Computed values

- C2H4 adsorbed on bare TiN(100), coverage 0.86 per nm², intact: rev-vdW-DF2 (remark: the same calculation in r2SCAN+rVV10 missed its lab check) adsorption energy E_ads (negative = exothermic) -0.44 eV
- EtSH adsorbed on α-cristobalite SiO2(101) with 4.9 F per nm², coverage 0.61 per nm², intact: RPA+rSE@PBEsol//r2SCAN+rVV10 (remark: not checked against measurements) adsorption energy E_ads (negative = exothermic) -0.34 eV